DFT results

HfZrSn2Se8 (C2/m) / DFT-PBE / average distance from Zr to its 6 nearest neighbors 2.719 angstrom / average distance from Hf to its 6 nearest neighbors 2.696 angstrom
HfZr3CN3 (Amm2) / DFT-PBE / average distance from Zr to its 6 nearest neighbors 2.313 angstrom